Relaxed structures from a DFT study of Ni(CO)4 adsorbed on Ni-terminated δ-Ni2Si(100) (axes b < a < c) precovered with 7.6 H per nm²

They can include metastable forms and reference structures, such as a clean host or a free molecule. Learned potentials proposed many of the starting structures, and made any amorphous part.

A slab (C4H8Ni49O4Si24), relaxed in rev-vdW-DF2 with the first 32 atoms held:
89
Lattice="10.2355 0 0 -0.551 10.2207 0 0 0 27.5" pbc="T T F"
Ni 0.311 1.679 6
Ni 7.85 4.234 6
Ni 5.154 6.789 6
Ni 2.457 9.344 6
Ni 4.737 0.949 6.646
Ni 2.041 3.504 6.646
Ni 9.58 6.059 6.646
Ni 6.883 8.614 6.646
Si 9.008 0.055 6.872
Si 6.311 2.61 6.872
Si 3.615 5.165 6.872
Si 0.918 7.72 6.872
Si 2.542 1.332 7.232
Si -0.155 3.887 7.232
Si 7.384 6.443 7.232
Si 4.687 8.998 7.232
Ni 8.507 2.226 7.459
Ni 5.81 4.782 7.459
Ni 3.114 7.337 7.459
Ni 0.417 9.892 7.459
Ni 6.777 0.401 8.104
Ni 4.081 2.956 8.104
Ni 1.384 5.511 8.104
Ni 8.923 8.067 8.104
Ni 0.762 2.154 8.508
Ni 8.3 4.709 8.508
Ni 5.604 7.264 8.508
Ni 2.907 9.819 8.508
Ni 9.268 0.329 9.154
Ni 6.571 2.884 9.154
Ni 3.874 5.439 9.154
Ni 1.178 7.994 9.154
Si 4.983 1.222 9.307
Si 2.298 3.774 9.33
Si 9.838 6.339 9.337
Si 7.146 8.88 9.321
Si 3.369 7.603 9.71
Si 8.76 2.49 9.752
Si 6.043 5.057 9.765
Si 0.688 10.139 9.771
Ni 0.087 4.157 9.934
Ni 7.624 6.692 9.939
Ni 4.938 9.258 9.942
Ni 2.771 1.586 9.983
Ni 7.238 0.878 10.527
Ni 4.517 3.457 10.54
Ni 9.41 8.55 10.548
Ni 1.861 6.03 10.634
Ni 0.275 1.639 11.041
Ni 7.801 4.196 11.026
Ni 5.072 6.769 11.074
Ni 2.463 9.223 11.118
Ni 4.684 0.919 11.513
Ni 6.848 8.556 11.544
Ni 1.975 3.474 11.556
Ni 9.524 6.019 11.57
Si 6.241 2.549 12.032
Si 3.512 5.123 12.144
Si 8.399 10.198 12.056
Si 10.013 3.837 12.235
Si 0.9 7.629 12.188
Si 7.364 6.417 12.27
Si 4.663 8.993 12.271
Si 2.529 1.347 12.359
Ni 8.442 2.166 12.52
Ni 5.753 4.736 12.515
Ni 0.403 9.86 12.5
Ni 3.176 7.314 12.765
Ni 6.756 0.385 12.879
Ni 4.068 2.949 12.9
Ni 8.919 8.069 12.916
Ni 1.273 5.449 12.989
H 9.265 3.054 13.545
H 6.619 5.614 13.544
H 1.711 0.501 13.584
H -0.359 9.131 13.73
H 7.687 1.416 13.777
H 5.034 3.952 13.782
H 5.247 9.711 13.763
H 3.216 2.047 13.865
C 3.976 7.297 14.487
C 0.704 5.297 14.734
Ni 2.317 6.455 15.025
O 4.971 7.534 15.057
O -0.087 4.87 15.481
C 1.497 7.825 15.88
C 3.147 5.228 16.06
O 1.044 8.688 16.483
O 3.642 4.472 16.764

A slab (C4H8Ni49O4Si24), relaxed in rev-vdW-DF2 with the first 32 atoms held:
89
Lattice="10.2355 0 0 -0.551 10.2207 0 0 0 27.5" pbc="T T F"
Ni 0.311 1.679 6
Ni 7.85 4.234 6
Ni 5.154 6.789 6
Ni 2.457 9.344 6
Ni 4.737 0.949 6.646
Ni 2.041 3.504 6.646
Ni 9.58 6.059 6.646
Ni 6.883 8.614 6.646
Si 9.008 0.055 6.872
Si 6.311 2.61 6.872
Si 3.615 5.165 6.872
Si 0.918 7.72 6.872
Si 2.542 1.332 7.232
Si -0.155 3.887 7.232
Si 7.384 6.443 7.232
Si 4.687 8.998 7.232
Ni 8.507 2.226 7.459
Ni 5.81 4.782 7.459
Ni 3.114 7.337 7.459
Ni 0.417 9.892 7.459
Ni 6.777 0.401 8.104
Ni 4.081 2.956 8.104
Ni 1.384 5.511 8.104
Ni 8.923 8.067 8.104
Ni 0.762 2.154 8.508
Ni 8.3 4.709 8.508
Ni 5.604 7.264 8.508
Ni 2.907 9.819 8.508
Ni 9.268 0.329 9.154
Ni 6.571 2.884 9.154
Ni 3.874 5.439 9.154
Ni 1.178 7.994 9.154
Si 4.983 1.222 9.306
Si 2.298 3.774 9.329
Si 9.838 6.34 9.339
Si 7.146 8.88 9.321
Si 3.369 7.603 9.71
Si 8.76 2.491 9.752
Si 6.043 5.057 9.764
Si 0.688 10.139 9.771
Ni 0.088 4.157 9.933
Ni 7.625 6.692 9.941
Ni 4.939 9.257 9.941
Ni 2.771 1.585 9.982
Ni 7.239 0.878 10.526
Ni 4.517 3.457 10.54
Ni 9.41 8.549 10.548
Ni 1.862 6.031 10.636
Ni 0.276 1.639 11.041
Ni 7.801 4.197 11.026
Ni 5.072 6.769 11.075
Ni 2.464 9.222 11.118
Ni 4.684 0.918 11.512
Ni 6.849 8.555 11.545
Ni 1.977 3.472 11.554
Ni 9.526 6.019 11.573
Si 6.241 2.55 12.031
Si 3.513 5.123 12.146
Si 8.4 10.197 12.056
Si 10.014 3.837 12.234
Si 0.901 7.627 12.194
Si 7.365 6.416 12.272
Si 4.664 8.993 12.27
Si 2.53 1.346 12.359
Ni 8.443 2.166 12.518
Ni 5.753 4.737 12.517
Ni 0.404 9.859 12.499
Ni 3.177 7.315 12.768
Ni 6.756 0.386 12.877
Ni 4.069 2.948 12.9
Ni 8.92 8.069 12.917
Ni 1.278 5.443 12.991
H 9.265 3.054 13.543
H 6.618 5.616 13.546
H 1.712 0.499 13.583
H -0.361 9.134 13.729
H 7.686 1.418 13.775
H 5.035 3.95 13.783
H 5.247 9.713 13.762
H 3.218 2.043 13.865
C 3.974 7.309 14.491
C 0.745 5.242 14.74
Ni 2.324 6.45 15.027
O 4.967 7.556 15.062
O -0.013 4.771 15.495
C 1.471 7.803 15.877
C 3.176 5.25 16.076
O 0.996 8.654 16.481
O 3.69 4.515 16.79

A slab (C4H8Ni49O4Si24), relaxed in rev-vdW-DF2 with the first 32 atoms held:
89
Lattice="10.2355 0 0 -0.551 10.2207 0 0 0 27.5" pbc="T T F"
Ni 0.311 1.679 6
Ni 7.85 4.234 6
Ni 5.154 6.789 6
Ni 2.457 9.344 6
Ni 4.737 0.949 6.646
Ni 2.041 3.504 6.646
Ni 9.58 6.059 6.646
Ni 6.883 8.614 6.646
Si 9.008 0.055 6.872
Si 6.311 2.61 6.872
Si 3.615 5.165 6.872
Si 0.918 7.72 6.872
Si 2.542 1.332 7.232
Si -0.155 3.887 7.232
Si 7.384 6.443 7.232
Si 4.687 8.998 7.232
Ni 8.507 2.226 7.459
Ni 5.81 4.782 7.459
Ni 3.114 7.337 7.459
Ni 0.417 9.892 7.459
Ni 6.777 0.401 8.104
Ni 4.081 2.956 8.104
Ni 1.384 5.511 8.104
Ni 8.923 8.067 8.104
Ni 0.762 2.154 8.508
Ni 8.3 4.709 8.508
Ni 5.604 7.264 8.508
Ni 2.907 9.819 8.508
Ni 9.268 0.329 9.154
Ni 6.571 2.884 9.154
Ni 3.874 5.439 9.154
Ni 1.178 7.994 9.154
Si 4.992 1.22 9.32
Si 2.297 3.769 9.282
Si 9.838 6.336 9.321
Si 7.133 8.875 9.279
Si 8.753 2.501 9.726
Si 6.068 5.028 9.748
Si 3.355 7.6 9.748
Si 0.658 10.158 9.766
Ni 0.095 4.164 9.935
Ni 7.621 6.687 9.938
Ni 4.926 9.247 9.924
Ni 2.789 1.584 9.955
Ni 7.219 0.92 10.619
Ni 4.581 3.417 10.569
Ni 1.832 6.024 10.562
Ni 9.377 8.525 10.587
Ni 0.284 1.75 11.031
Ni 5.096 6.708 11.046
Ni 7.868 4.222 11.079
Ni 2.413 9.284 11.082
Ni 4.677 0.831 11.543
Ni 2.056 3.491 11.484
Ni 9.548 6.076 11.549
Ni 6.821 8.557 11.507
Si 8.938 0.013 11.884
Si 6.163 2.406 12.148
Si 3.595 5.111 12.061
Si 0.838 7.692 12.164
Si 4.668 8.896 12.247
Si 2.541 1.327 12.317
Si -0.097 3.922 12.255
Si 7.327 6.461 12.257
Ni 0.384 9.941 12.378
Ni 8.51 2.287 12.571
H 7.484 3.667 12.642
Ni 5.826 4.68 12.58
Ni 3.061 7.284 12.602
Ni 4.049 2.956 12.933
Ni 1.416 5.49 12.928
Ni 6.77 0.286 13.002
Ni 8.836 8.095 13.005
H 6.595 5.697 13.573
H 3.965 8.148 13.595
H 0.76 0.318 13.818
H 3.115 1.967 13.816
H 5.05 3.909 13.834
H 0.439 4.537 13.784
H 2.34 6.494 13.858
Ni 9.361 0.506 14.111
C 8.823 2.309 14.431
C 6.364 0.221 14.725
C 8.885 7.496 14.67
O 8.676 3.026 15.344
O 8.907 7.035 15.723
C 9.588 0.077 15.826
O 6.05 0.167 15.83
O 9.194 10.034 16.93

A slab (C4H8Ni49O4Si24), relaxed in rev-vdW-DF2 with the first 32 atoms held:
89
Lattice="10.2355 0 0 -0.551 10.2207 0 0 0 27.5" pbc="T T F"
Ni 0.311 1.679 6
Ni 7.85 4.234 6
Ni 5.154 6.789 6
Ni 2.457 9.344 6
Ni 4.737 0.949 6.646
Ni 2.041 3.504 6.646
Ni 9.58 6.059 6.646
Ni 6.883 8.614 6.646
Si 9.008 0.055 6.872
Si 6.311 2.61 6.872
Si 3.615 5.165 6.872
Si 0.918 7.72 6.872
Si 2.542 1.332 7.232
Si -0.155 3.887 7.232
Si 7.384 6.443 7.232
Si 4.687 8.998 7.232
Ni 8.507 2.226 7.459
Ni 5.81 4.782 7.459
Ni 3.114 7.337 7.459
Ni 0.417 9.892 7.459
Ni 6.777 0.401 8.104
Ni 4.081 2.956 8.104
Ni 1.384 5.511 8.104
Ni 8.923 8.067 8.104
Ni 0.762 2.154 8.508
Ni 8.3 4.709 8.508
Ni 5.604 7.264 8.508
Ni 2.907 9.819 8.508
Ni 9.268 0.329 9.154
Ni 6.571 2.884 9.154
Ni 3.874 5.439 9.154
Ni 1.178 7.994 9.154
Si 4.987 1.225 9.324
Si 9.835 6.323 9.28
Si 7.139 8.891 9.32
Si 2.304 3.78 9.396
Si 8.761 2.491 9.74
Si 3.38 7.608 9.693
Si 6.052 5.06 9.759
Si 0.678 10.15 9.763
Ni 7.626 6.706 9.908
Ni 2.773 1.602 9.971
Ni 0.1 4.142 9.961
Ni 4.941 9.271 9.959
Ni 4.544 3.457 10.531
Ni 7.239 0.892 10.553
Ni 1.87 6 10.622
Ni 9.38 8.559 10.591
Ni 0.27 1.648 11.035
Ni 7.806 4.179 11.032
Ni 5.099 6.798 11.058
Ni 2.487 9.258 11.076
Ni 9.504 6.039 11.497
Ni 4.699 0.944 11.557
Ni 6.877 8.578 11.556
Ni 1.945 3.501 11.705
Si 3.571 5.17 12.031
Si 0.921 7.696 11.985
Si 6.245 2.552 12.08
Si 8.411 10.212 12.092
Si 7.343 6.43 12.22
Si 2.542 1.289 12.264
Si 9.96 3.887 12.264
Si 4.678 9 12.285
Ni 5.777 4.752 12.503
Ni 0.401 9.869 12.494
Ni 8.448 2.175 12.571
Ni 3.17 7.325 12.737
Ni 6.77 0.38 12.916
Ni 4.045 2.999 12.915
Ni 1.179 5.602 12.998
Ni 8.94 8.022 12.993
H 2.429 3.036 13.263
H 6.651 5.63 13.528
H 1.803 0.541 13.557
H 9.271 3.091 13.588
H 4.957 4.109 13.746
H -0.396 9.221 13.72
H 7.702 1.409 13.82
H 5.301 9.653 13.793
C 0.312 6.34 14.446
C 3.934 7.206 14.456
O 9.475 6.758 14.771
Ni 2.143 6.627 15.032
O 4.94 7.307 15.048
C 2.673 5.117 15.884
C 1.762 8.079 16.021
O 2.938 4.164 16.464
O 1.533 9.003 16.66

A slab (C4H8Ni49O4Si24), relaxed in rev-vdW-DF2 with the first 32 atoms held:
89
Lattice="10.2355 0 0 -0.551 10.2207 0 0 0 27.5" pbc="T T F"
Ni 0.311 1.679 6
Ni 7.85 4.234 6
Ni 5.154 6.789 6
Ni 2.457 9.344 6
Ni 4.737 0.949 6.646
Ni 2.041 3.504 6.646
Ni 9.58 6.059 6.646
Ni 6.883 8.614 6.646
Si 9.008 0.055 6.872
Si 6.311 2.61 6.872
Si 3.615 5.165 6.872
Si 0.918 7.72 6.872
Si 2.542 1.332 7.232
Si -0.155 3.887 7.232
Si 7.384 6.443 7.232
Si 4.687 8.998 7.232
Ni 8.507 2.226 7.459
Ni 5.81 4.782 7.459
Ni 3.114 7.337 7.459
Ni 0.417 9.892 7.459
Ni 6.777 0.401 8.104
Ni 4.081 2.956 8.104
Ni 1.384 5.511 8.104
Ni 8.923 8.067 8.104
Ni 0.762 2.154 8.508
Ni 8.3 4.709 8.508
Ni 5.604 7.264 8.508
Ni 2.907 9.819 8.508
Ni 9.268 0.329 9.154
Ni 6.571 2.884 9.154
Ni 3.874 5.439 9.154
Ni 1.178 7.994 9.154
Si 4.986 1.226 9.317
Si 9.838 6.334 9.335
Si 7.145 8.884 9.322
Si 2.304 3.784 9.386
Si 8.765 2.493 9.745
Si 3.373 7.606 9.697
Si 6.049 5.062 9.761
Si 0.687 10.14 9.761
Ni 7.627 6.698 9.939
Ni 2.771 1.599 9.964
Ni 0.102 4.151 9.963
Ni 4.937 9.268 9.951
Ni 7.239 0.889 10.54
Ni 4.536 3.461 10.528
Ni 1.862 6.03 10.646
Ni 9.411 8.549 10.556
Ni 0.272 1.617 11.035
Ni 7.807 4.192 11.025
Ni 5.083 6.792 11.063
Ni 2.45 9.214 11.109
Ni 4.687 0.931 11.543
Ni 6.857 8.573 11.547
Ni 9.523 6.04 11.573
Ni 1.956 3.458 11.669
Si 6.241 2.554 12.055
Si 3.548 5.163 12.077
Si 8.408 10.21 12.072
Si 9.969 3.868 12.248
Si 0.896 7.649 12.185
Si 2.536 1.256 12.261
Si 7.369 6.434 12.271
Si 4.664 8.998 12.274
Ni 8.443 2.173 12.546
Ni 5.771 4.755 12.497
Ni 0.396 9.859 12.56
Ni 3.177 7.321 12.775
Ni 6.757 0.385 12.896
Ni 4.051 2.981 12.905
Ni 8.917 8.082 12.934
Ni 1.26 5.489 13.009
H 2.434 2.943 13.235
H 6.627 5.628 13.542
H 1.798 0.551 13.589
H 9.268 3.072 13.567
H 4.959 4.091 13.737
H 7.705 1.402 13.797
H -0.368 9.131 13.784
H 5.278 9.688 13.777
C 3.988 7.282 14.492
C 0.671 5.384 14.755
Ni 2.324 6.462 15.045
O 4.991 7.509 15.053
O -0.154 4.991 15.484
C 1.551 7.843 15.924
C 3.137 5.2 16.047
O 1.115 8.709 16.537
O 3.619 4.411 16.725

A slab (C4H8Ni49O4Si24), relaxed in rev-vdW-DF2 with the first 32 atoms held:
89
Lattice="10.2355 0 0 -0.551 10.2207 0 0 0 27.5" pbc="T T F"
Ni 0.311 1.679 6
Ni 7.85 4.234 6
Ni 5.154 6.789 6
Ni 2.457 9.344 6
Ni 4.737 0.949 6.646
Ni 2.041 3.504 6.646
Ni 9.58 6.059 6.646
Ni 6.883 8.614 6.646
Si 9.008 0.055 6.872
Si 6.311 2.61 6.872
Si 3.615 5.165 6.872
Si 0.918 7.72 6.872
Si 2.542 1.332 7.232
Si -0.155 3.887 7.232
Si 7.384 6.443 7.232
Si 4.687 8.998 7.232
Ni 8.507 2.226 7.459
Ni 5.81 4.782 7.459
Ni 3.114 7.337 7.459
Ni 0.417 9.892 7.459
Ni 6.777 0.401 8.104
Ni 4.081 2.956 8.104
Ni 1.384 5.511 8.104
Ni 8.923 8.067 8.104
Ni 0.762 2.154 8.508
Ni 8.3 4.709 8.508
Ni 5.604 7.264 8.508
Ni 2.907 9.819 8.508
Ni 9.268 0.329 9.154
Ni 6.571 2.884 9.154
Ni 3.874 5.439 9.154
Ni 1.178 7.994 9.154
Si 4.985 1.209 9.283
Si 2.287 3.764 9.279
Si 9.826 6.319 9.278
Si 7.13 8.875 9.283
Si 8.749 2.482 9.774
Si 6.053 5.037 9.775
Si 3.357 7.593 9.775
Si 0.659 10.148 9.775
Ni 2.774 1.577 9.944
Ni 0.077 4.132 9.944
Ni 7.617 6.688 9.943
Ni 4.92 9.243 9.946
Ni 7.208 0.855 10.501
Ni 4.512 3.409 10.497
Ni 1.815 5.966 10.495
Ni 9.352 8.521 10.497
Ni 0.284 1.651 11.14
Ni 7.825 4.205 11.14
Ni 5.13 6.761 11.139
Ni 2.43 9.319 11.139
Ni 4.706 0.916 11.487
Ni 2.01 3.472 11.481
Ni 9.55 6.026 11.48
Ni 6.853 8.58 11.486
Si 6.24 2.534 12.063
Si 3.546 5.091 12.053
Si 0.849 7.648 12.053
Si 8.386 10.201 12.062
Si 2.497 1.289 12.286
Si -0.2 3.84 12.287
Si 7.344 6.395 12.284
Si 4.644 8.951 12.289
Ni 8.436 2.152 12.472
Ni 5.742 4.706 12.466
Ni 3.045 7.264 12.462
Ni 0.346 9.819 12.466
Ni 6.746 0.367 12.875
Ni 4.048 2.928 12.868
Ni 1.354 5.479 12.863
Ni 8.897 8.033 12.868
H 7.696 1.37 13.769
H 3.106 1.954 13.755
H 4.997 3.923 13.766
H 0.418 4.493 13.753
H 2.305 6.484 13.753
H 7.977 7.038 13.754
H -0.394 9.034 13.766
H 5.263 9.601 13.766
O 5.845 6.558 15.528
O 2.291 9.942 15.509
C 4.865 6.926 15.998
C 2.702 8.984 15.989
O 1.31 5.345 16.732
C 2.096 6.179 16.744
Ni 3.344 7.495 16.793
C 3.719 7.889 18.522
O 3.96 8.136 19.614

A slab (H8Ni48Si24), relaxed in rev-vdW-DF2 with the first 32 atoms held:
80
Lattice="10.2355 0 0 -0.551 10.2207 0 0 0 27.5" pbc="T T F"
Ni 0.311 1.679 6
Ni 7.85 4.234 6
Ni 5.154 6.789 6
Ni 2.457 9.344 6
Ni 4.737 0.949 6.646
Ni 2.041 3.504 6.646
Ni 9.58 6.059 6.646
Ni 6.883 8.614 6.646
Si 9.008 0.055 6.872
Si 6.311 2.61 6.872
Si 3.615 5.165 6.872
Si 0.918 7.72 6.872
Si 2.542 1.332 7.232
Si -0.155 3.887 7.232
Si 7.384 6.443 7.232
Si 4.687 8.998 7.232
Ni 8.507 2.226 7.459
Ni 5.81 4.782 7.459
Ni 3.114 7.337 7.459
Ni 0.417 9.892 7.459
Ni 6.777 0.401 8.104
Ni 4.081 2.956 8.104
Ni 1.384 5.511 8.104
Ni 8.923 8.067 8.104
Ni 0.762 2.154 8.508
Ni 8.3 4.709 8.508
Ni 5.604 7.264 8.508
Ni 2.907 9.819 8.508
Ni 9.268 0.329 9.154
Ni 6.571 2.884 9.154
Ni 3.874 5.439 9.154
Ni 1.178 7.994 9.154
Si 4.983 1.22 9.311
Si 7.146 8.875 9.322
Si 2.291 3.778 9.353
Si 9.84 6.33 9.365
Si 8.748 2.482 9.749
Si 6.059 5.046 9.749
Si 3.352 7.592 9.785
Si 0.672 10.162 9.754
Ni 7.636 6.692 9.947
Ni 4.939 9.251 9.943
Ni 2.78 1.599 9.978
Ni 0.066 4.131 9.966
Ni 7.235 0.873 10.549
Ni 1.794 5.955 10.516
Ni 4.521 3.482 10.558
Ni 9.436 8.547 10.558
Ni 0.256 1.654 11.044
Ni 7.804 4.182 11.034
Ni 5.201 6.756 11.056
Ni 2.443 9.402 11.059
Ni 4.728 0.933 11.523
Ni 6.871 8.576 11.548
Ni 1.983 3.448 11.585
Ni 9.514 6.007 11.613
Si 6.265 2.561 12.057
Si 3.543 5.113 12.147
Si 8.41 10.213 12.066
Ni 3.097 7.326 12.198
Si 0.858 7.643 12.172
Si -0.195 3.859 12.31
Si 7.371 6.425 12.293
Si 4.685 8.986 12.294
Si 2.555 1.341 12.361
Ni 0.404 9.878 12.52
Ni 8.457 2.175 12.565
Ni 5.775 4.741 12.572
Ni 6.774 0.381 12.917
Ni 4.091 2.947 12.924
Ni 1.36 5.486 12.854
Ni 8.919 8.085 12.938
H 1.716 0.527 13.595
H 9.285 3.063 13.596
H 6.655 5.623 13.587
H -0.349 9.145 13.749
H 7.711 1.407 13.814
H 5.084 3.921 13.819
H 5.276 9.617 13.786
H 3.303 1.972 13.866
